Simulation summary

crystal & case & functional & remark & avg. effective CN of Ce & mean Ce bond distance [Å] & mean net atomic charge of Ce from Bader analysis [e] & average change in bond vectors far from the dopants [Å] \\
\hline
Pca2_1 ZrO$_{2}$ (001) slab in vacuum (6 cation layers) & c-polar, 1×2 cell, 2 OH⁻ on the +P face and 2 H⁺ on the −P face, 1 Ce-for-Zr per 53 Å² cell, dopants placed mid-slab & r2SCAN+rVV10 & not checked against measurements & 7.5 & 2.318 & 2.41 & 0.08 \\